Crystal & Space group & Case & Theory & Remark & Result \\
\hline
3C-silicon carbide & F-43m & point defect Al_C, defect charge +3, spin moment 2 μB, off-center Al in a vacancy-interstitial-like configuration & hybrid DFT (HSE06) & its small supercell probably lowers the symmetry; from a small supercell, whose images affect the defect strongly & on-site force constant of Al (softest direction) 11.6 eV/Å²; on-site force constant of Al (intermediate direction) 20.3 eV/Å²; on-site force constant of Al (stiffest direction) 21.5 eV/Å² \\
one H atom on free-standing monolayer 1H-WS2 with one S vacancy in the upper face & - & where it lands from below & r2SCAN+rVV10 & - & height above the sheet's mid-plane -2.84 Å; Bader charge of H 0.03 e; magnetic moment in the PAW sphere of H 0.00 μB; shortest distance from the guest H to the sheet's S 1.37 Å; largest displacement of an atom of the sheet 0.18 Å; net spin moment 1 μB \\
clean TiN(100) with adsorbed HCl & - & coverage 0.86 per nm², reacted: split into Cl (on Ti) and H (on Ti), 1 Cl-H bond opened & r2SCAN+rVV10 & - & net Bader charge on the adsorbate's original atoms -1.19 e; work function change on adsorption 1.34 eV \\
one Ir atom on a free-standing octahedral (1T) SnS2 monolayer missing one S atom from its upper face & - & - & HSE06+rVV10 on r2SCAN+rVV10 geometries & the same calculation in r2SCAN+rVV10 missed its lab check & binding energy (at its deepest site, against the free atom, positive if bound) 7.31 eV; energy relative to the free atom (at the transition state for passing through) -4.25 eV; energy relative to an adatom on the pristine sheet (at its deepest site) -1.94 eV; energy relative to an adatom on the pristine sheet (at the transition state for passing through) 1.13 eV \\
isolated neutral Kr–Hg atom pair & - & pair energy minus the sum of the isolated-atom energies, lowest state found & scalar-relativistic ωB97M-V & not checked against measurements & interaction energy (0.8 Å apart) 650.4 eV; interaction energy (0.9 Å apart) 402.0 eV; interaction energy (1 Å apart) 252.6 eV; interaction energy (1.1 Å apart) 162.3 eV; interaction energy (1.2 Å apart) 106.7 eV; interaction energy (1.3 Å apart) 71.57 eV \\
wurtzite GaN & P63mc & interstitial H next to interstitial H, charge 0, C3v symmetry, local vibrational mode: the highest of 3, mainly a stretch of H-H & HSE06 at r2SCAN's lattice & - & harmonic wavenumber 4447 cm-1 \\
Si–O bond cleavage in Si(OSiH3)2(OH)-OSiH3 (a cluster model of SiO2) by HF in aqueous solution & - & associative pathway, 3 additional explicit waters, etchant concentration 1 mol/L & ωB97M-V/C-PCM//B3LYP-D4 & this method missed its lab check; the change with temperature is unreliable & log10 of the Eyring rate per bond in s⁻¹ (80 °C, 1 mol/L of etchant) 1.2 \\
surface reaction TiF3_ad → TiF2_ad + F_ad on Si-precovered, Si-terminated C54-TiSi2(111) (8.8 Si_ad nm⁻²) & - & slab area 1.36 × 10⁻¹⁴ cm² per cell & r2SCAN+rVV10//rev-vdW-DF2 & the same calculation in rev-vdW-DF2 missed its lab check on clean surfaces' barriers & activation barrier from the adsorbed reactant 0.49 eV; reverse activation barrier from the separately adsorbed products 0.68 eV; energy of the transition state less that on the clean surface, both relative to the gas -0.01 eV \\
gas-phase DEA reaction AlCl2(PH3) + e⁻ → AlCl(PH3)⁻ + Cl & - & - & CCSD(T)//ωB97X-D3(BJ) & not checked against measurements & thermochemical threshold energy at 0 K 3.21 eV \\
Si dangling bond with mixed back-bonding (two O, one Si) near SiO2-covered Si(110) & - & 1.4 Å into the amorphous SiO2 from interface 1, total charge 0, reaction: Si-H + HF → Si-F + H2 & r2SCAN+rVV10 & one path at one site in one model; the products have a lower arrangement; not checked against measurements & reverse barrier 2.06 eV; reaction energy (final less initial state) -0.61 eV \\
isolated neutral Cs–Pb atom pair & - & pair energy minus the sum of the isolated-atom energies, lowest state found & scalar-relativistic ωB97M-V & not checked against measurements; lacks spin-orbit coupling, which matters here & interaction energy (2 Å apart) 10.15 eV; interaction energy (2.2 Å apart) 4.833 eV; interaction energy (2.4 Å apart) 2.066 eV; interaction energy (2.6 Å apart) 0.651 eV; interaction energy (2.8 Å apart) -0.294 eV; interaction energy (3 Å apart) -0.930 eV \\
isolated neutral As–Re atom pair & - & lowest state found, classical two-body scattering using the repulsive portion of V(R), COM collision energy & scalar-relativistic Hartree-Fock & not checked against measurements & momentum-transfer cross section (at 100 eV) 4.84 Å²; momentum-transfer cross section (at 300 eV) 3.05 Å²; momentum-transfer cross section (at 1000 eV) 1.71 Å²; momentum-transfer cross section (at 3000 eV) 0.960 Å² \\
InMe3 adsorbed on amorphous Al2O3 with 7.2 F per nm² & - & not dissociated, surface concentration 0.90E14 cm-2 & RPBE-D3//r2SCAN+rVV10 & not checked against measurements; one small patch, and a learned potential made the glass; the surface is metastable, as it has a lower form; at best metastable, as a reacted form is lower in r2SCAN+rVV10; a bond of the surface opens & adsorption energy (negative if bound) -0.76 eV \\
surface reaction HCOOH(ad) → CHOH(ad) + O(ad) on ethylbenzene-modified Ru(0001) (1.3 molecules nm⁻²) & - & 1.59 nm² cell, PhEt: ethylbenzene & RPBE//rev-vdW-DF2 & an adsorbed state may be short-lived & reverse activation barrier from the separately adsorbed products 0.94 eV \\
the gas-phase dissociative electron attachment e⁻ + SiHFCl → SiHF⁻ + Cl & - & - & PBE0-D3(BJ)//ωB97X-D3(BJ) & not checked against measurements & thermochemical threshold energy at 0 K 2.69 eV \\
Mo(110) with 3.6 Cl per nm² on its terrace & - & etch step *MoCl2 + *Cl → MoCl3(g) (the Mo is an adatom, and takes Cl from the terrace), 1.12 nm² cell & RPBE//r2SCAN+rVV10 & not checked against measurements; other bonds change too & reaction energy (to the adsorbed products, before desorption) 1.25 eV \\
gaseous In(C2H5)3 & - & - & RPBE//r2SCAN+rVV10 & only r2SCAN+rVV10 has a lab check's verdict & dimerisation energy (per dimer, negative if bound) 0.48 eV \\
2-atom Ir cluster on the Ir(111) surface & - & adsorbed without reacting with the surface & RPBE & the same calculation in r2SCAN+rVV10 missed its lab check & energy of the heaped or upright form less the flat-lying form 1.80 eV \\
H3O⁺-assisted cleavage of the Si–O bond by H3PO4 in water for the Si(OSiH3)3-OH cluster model of SiO2 & - & 3 extra explicit H2O, [preassociated etchant] = 1 M, associative mechanism & PBE0-D3(BJ)/SMD//B3LYP-D4 & this method missed its lab check & Gibbs energy barrier at 25 °C (largest rise from the reactants or any minimum reached first) 59.6 kJ/mol; log10 of the Eyring rate per bond in s⁻¹ (25 °C, 1 mol/L of preassociated etchant) 2.4 \\
Hg(NH3)(OH)(H2O)2⁺ (aq) & - & sawhorse structure, 2S + 1 = 1 & ωB97M-V/SMD//B3LYP-D4 with 12 explicit outer waters & - & total intrinsic atomic orbital charge on the outer waters 0.12 e \\
clean Si(001)-(2×1) apart from the reaction site & - & reaction PHC(CH3)3* → PC(CH3)3* + H* (decomposition of an adsorbed fragment; the group's H moves to a surface Si atom that is three or more bonds from its site, and its P atom bonds to a surface Si atom that is two bonds from its site) at the two atoms of one dimer (Si-PHC(CH3)3 and Si-H), slab model with a 2.36 nm² lateral cell & r2SCAN+rVV10 & not checked against measurements & reaction energy -0.37 eV; reaction energy (to the product, at the best site found) -0.67 eV \\
Al adatom on bare ZrN(100) & - & adsorbed without reacting with the surface & DFT-PBEsol & the same calculation in r2SCAN+rVV10 missed its lab check & binding energy against the free atom (positive if bound) 3.37 eV \\
bare AlN(10-10) & - & surface N atom (bonded to 3 Al, and to C of the adsorbate; 0.1 Å above the adsorbate-free surface's top heavy atom) beside reacted acetylacetone (enol) (split into C5H7O2 (on Al and N) and H (on N)), coverage 1.08 per nm² & r2SCAN ΔSCF on r2SCAN+rVV10 geometries & its lab check passed, but had no case like this; other products may be lower & core-level N 1s binding energy (from the vacuum level of the adsorbate-free surface, calibrated to one measured line) 401.71 eV; core-level N 1s binding-energy shift (relative to the substrate's own line) 0.60 eV; initial-state part of the N 1s shift (relative to the substrate's own line) 0.37 eV; final-state (screening) part of the N 1s shift (relative to the substrate's own line) 0.23 eV \\
gas-phase reaction Ti(hmds)(OMe)3 → Ti(OMe)3 + hmds & - & hmds: bis(trimethylsilyl)amido & PBE0-D3(BJ) & not checked against measurements & bond dissociation enthalpy at 298 K 363.9 kJ/mol; reaction entropy at 298 K and 1 bar 257 J/(mol K) \\
InGaZnO4 in the amorphous phase & - & In atom (bonded to 6 O; 3.43 Å from the defect) at interstitial H (charge +1; as a hydroxyl; nearest metals Ga at 2.3 Å, Zn at 2.6 Å, In at 2.8 Å, In at 2.9 Å and In at 3.0 Å) & LAK on r2SCAN geometries & such values missed their lab check, which had only other elements; a learned potential made the glass; includes a lasting rearrangement of the glass & quadrupole coupling C_Q of ¹¹⁵In 133 MHz \\
baddeleyite-type hafnium oxide & - & point defect Ir_Hf, overall spin moment 0 μB when the defect charge is +1, 1 μB when it is 0 & hybrid DFT (HSE06) & the spin is unsure & transition level above valence band (+1/0) 1.66 eV; transition level below conduction band (+1/0) 4.06 eV \\
CH2N(a) → HCN(a) + H(a) on the Si-terminated (110) face of Mo3Si & - & - & harmonic transition-state theory on optB88-vdW//rev-vdW-DF2 & the same calculation in rev-vdW-DF2 missed its lab check on barriers & log10 of the forward rate constant in s⁻¹ (200 °C) 1.4; log10 of the forward rate constant in s⁻¹ (300 °C) 3.5; log10 of the forward rate constant in s⁻¹ (400 °C) 4.9; log10 of the backward rate constant in s⁻¹ (300 °C, per site at unit coverages) 8.9 \\
β-Si3N4(10-10) with 4.5 surface NH2 and 4.5 surface NH species per square nanometre & - & reaction N-H* + HfCl4 → N-HfCl3* + HCl (first ligand exchange), slab model with a 1.32 nm² lateral cell & r2SCAN+rVV10 & not checked against measurements & adsorption energy before reaction (negative if bound) -2.13 eV; reaction energy (from the separated reactants to the separated products) -0.50 eV; reaction energy (from the separated reactants to the separated products, at the best site found) -0.70 eV; reaction energy (from the separated reactants to the adsorbed products, before desorption) -1.94 eV; desorption energy of the gaseous product 1.44 eV \\
Hf0.5Zr0.5O2:Sm (Pca2₁, 18.8% cation-site substitution, 4.69% of O sites vacant for charge balance) & - & unstressed, one Hf13Zr13Sm6O61 special quasi-random structure, single-domain, long axis labelled 1, positive 3 along the polarization relative to the fluorite parent phase & hybrid DFT (HSE06) & not checked against measurements; the polar phase is strongly distorted; a more distorted form of the stress-free polar phase is lower & elastic constant C44 64 GPa; elastic constant C55 61 GPa; elastic constant C66 76 GPa \\
Al–Cl bond-breaking step Al[MeC(NMe)2]Cl2* → Al[MeC(NMe)2]Cl* + Cl* on NiAl(110) (mixed Al/Ni termination) & - & Me-amd: N,N'-dimethylacetamidinate & harmonic transition-state theory on RPBE//rev-vdW-DF2 & the saddle has no imaginary mode on a rigid slab; close to its periodic image, so may depend on the cell's size; DFT didn't follow the whole path & log10 of the backward rate constant in s⁻¹ (300 °C, per site at unit coverages) 13.1; log10 of the reaction probability per collision from the gas (300 °C) -9.1 \\
phosphosilicate glass with one P to eight Si (modelled as Si32P4O74) & - & reaction P-O + NH3 → P-NH2 + H-O of one molecule with one P-O bond, at one 1.59 Å bond picked for a low transition state, with the attacked P bonded to 4 O, and the leaving O to 2 P at an angle of 132° to the bond, in the product & r2SCAN+rVV10 & the glass is a bond-switching model & distance from the attacked P to the leaving O 3.88 Å; distance from the attacked P to the molecule's N 1.66 Å; distance from the molecule's N to the transferred H 1.69 Å; distance from the leaving O to the transferred H 1.01 Å \\
gas-phase protolysis Al(CH3CH(CH3)O)(CH3)2 + N2H4 → Al(NH2NH)(CH3)2 + CH3CH(CH3)OH & - & - & collision-limit rate theory on PBE0-D3(BJ)//ωB97X-D3(BJ) & the same calculation in ωB97M-V missed its lab check on rates; no saddle was found, and the real rate may be far lower & log10 of an upper bound on the rate constant in cm³ molecule⁻¹ s⁻¹ (100 °C, high-pressure limit) -15.5; log10 of an upper bound on the rate constant in cm³ molecule⁻¹ s⁻¹ (200 °C, high-pressure limit) -14.0; log10 of an upper bound on the rate constant in cm³ molecule⁻¹ s⁻¹ (300 °C, high-pressure limit) -13.1; log10 of an upper bound on the rate constant in cm³ molecule⁻¹ s⁻¹ (400 °C, high-pressure limit) -12.3 \\